Calculated properties

crystal, case, functional, remark, ¹⁷O quadrupolar coupling constant C_Q [MHz], η (EFG)
a-InGaZnO4, "O atom (bonded to 3 In and 1 Zn; 3.33 Å from the defect) at an O vacancy holding one H (charge +1; as H on metal; the missing O was bonded to 1 In, 2 Ga and 1 Zn; nearest metals Ga at 1.8 Å, Zn at 2.1 Å, In at 2.3 Å, Ga at 2.3 Å and Ga at 3.4 Å)", r2SCAN, such values missed their lab check; a learned potential made the glass, 2.89, 0.43